Task: estimate the PET-MAD-S 1.6 (machine-learned potential) result for trigonal InAl2BSb4 [No. 156].
Answer: minimum optical phonon frequency ω_min at the Γ point (imaginary modes negative) 32.27 cm⁻¹